DFT results

Calculations on P21/c La2Si2O7(001) on C2/m MnPS3(001) with r²SCAN+rVV10 yield a work of separation W_sep of 0.440 J/m2, a shortest nearest-neighbour distance across the interface of 1.69 Å and an interface dipole of -1.20 eV.